Calculated properties

With HSE06 with independent particles, at long wavelengths, we obtain for hexagonal Ca3SbBO3 (P6_3/mmc) (wavelength: 589) a HSE06 independent-particle refractive index in the long-wavelength limit of 2.22 and a static birefringence Δn (HSE06, IPA) of 0.044.
With HSE06 with independent particles, at long wavelengths, we obtain for orthorhombic GaVO4 (Cmcm) (wavelength: 193) a HSE06 independent-particle refractive index in the long-wavelength limit of 2.01 and a static birefringence Δn (HSE06, IPA) of 0.092.
Calculations on MgHgSi2P4 (I-4) (wavelength: 1550) with HSE06 with independent particles, at long wavelengths yield a HSE06 independent-particle refractive index in the long-wavelength limit of 2.94 and a static birefringence Δn (HSE06, IPA) of 0.055.